First-principles data

- Ba5Ag2F12 (space group C2/m, No. 12): HSE calculated smallest valence-to-conduction band separation at the same k-point 4.62 eV, calculated SOC-corrected band gap 4.56 eV
- Li2CaGeO4 (space group I-42m, No. 121): HSE calculated smallest valence-to-conduction band separation at the same k-point 6.23 eV, calculated SOC-corrected band gap 6.18 eV
- YVSe4 (space group P-1, No. 2): HSE calculated smallest valence-to-conduction band separation at the same k-point 1.90 eV, calculated SOC-corrected band gap 1.75 eV
- Gd2V2O7 (space group Fd-3m, No. 227): HSE calculated smallest valence-to-conduction band separation at the same k-point 2.18 eV
- C2H12Br4HgN2O (space group P21/m): HSE calculated smallest valence-to-conduction band separation at the same k-point 3.59 eV, calculated SOC-corrected band gap 3.48 eV, calculated minimum vertical band gap in the presence of SOC 3.48 eV
- C10H16CoO10 (space group P-1, No. 2): r2SCAN+U+rVV10 calculated smallest valence-to-conduction band separation at the same k-point 3.17 eV
- Tl3PrS3 (space group P21/m, No. 11): HSE (remark: 4f levels left out) calculated smallest valence-to-conduction band separation at the same k-point 2.09 eV, calculated SOC-corrected band gap 1.67 eV, calculated minimum vertical band gap in the presence of SOC 2.02 eV
- CsFeAlF6 (space group Pnma): r2SCAN+U calculated smallest valence-to-conduction band separation at the same k-point 3.73 eV
- Li2SnBr6 (space group R-3, No. 148): HSE calculated smallest valence-to-conduction band separation at the same k-point 3.18 eV, calculated SOC-corrected band gap 3.04 eV, calculated minimum vertical band gap in the presence of SOC 3.04 eV
- Ba6Y2Al4O15 (space group P2/c, No. 13): HSE calculated smallest valence-to-conduction band separation at the same k-point 5.55 eV, calculated SOC-corrected band gap 5.56 eV
- SrAlTaO5 (space group C2/c, No. 15): HSE calculated smallest valence-to-conduction band separation at the same k-point 5.63 eV, calculated SOC-corrected band gap 5.47 eV, calculated minimum vertical band gap in the presence of SOC 5.57 eV
- MnCr2Se3S (space group Cm): HSE calculated smallest valence-to-conduction band separation at the same k-point 1.60 eV
- CaZn3O4 (space group Amm2): HSE calculated smallest valence-to-conduction band separation at the same k-point 2.87 eV, calculated SOC-corrected band gap 2.84 eV
- C15H12S4 (space group P21212, No. 18): r2SCAN+rVV10 calculated smallest valence-to-conduction band separation at the same k-point 1.88 eV
- C28H38Cl2Cu2N2P2PtS2 (space group P-1, No. 2): HSE calculated smallest valence-to-conduction band separation at the same k-point 3.44 eV, calculated SOC-corrected band gap 3.31 eV, calculated minimum vertical band gap in the presence of SOC 3.41 eV
- CsMnBr3 (space group R-3m, No. 166): HSE calculated smallest valence-to-conduction band separation at the same k-point 4.64 eV
- Tl2CaCeSe4 (space group P2/m, No. 10): HSE calculated smallest valence-to-conduction band separation at the same k-point 1.25 eV, calculated SOC-corrected band gap 0.70 eV, calculated minimum vertical band gap in the presence of SOC 1.17 eV
- CsCeMnO3 (space group Cmcm, No. 63): HSE calculated smallest valence-to-conduction band separation at the same k-point 2.42 eV
- Rb3U2O5F2 (space group Cmcm, No. 63): r2SCAN+U calculated smallest valence-to-conduction band separation at the same k-point 1.47 eV, calculated SOC-corrected band gap 1.02 eV
- Ca2Te3O8 (space group P-1): HSE calculated smallest valence-to-conduction band separation at the same k-point 4.38 eV, calculated SOC-corrected band gap 4.32 eV, calculated minimum vertical band gap in the presence of SOC 4.36 eV
- Ca2SnO4 (space group Imma, No. 74): HSE calculated smallest valence-to-conduction band separation at the same k-point 4.21 eV, calculated SOC-corrected band gap 3.74 eV, calculated minimum vertical band gap in the presence of SOC 4.20 eV [measured: Ca2SnO4 (Pbam): band gap 5.05 eV]
- CrTiNbO6 (space group P42nm, No. 102): HSE calculated smallest valence-to-conduction band separation at the same k-point 3.43 eV
- SrCuHg2F8 (space group P-1, No. 2): r2SCAN+U calculated smallest valence-to-conduction band separation at the same k-point 2.80 eV, calculated SOC-corrected band gap 2.49 eV
- trilayer nickelate La4Ni3O8: HSE calculated smallest valence-to-conduction band separation at the same k-point 1.75 eV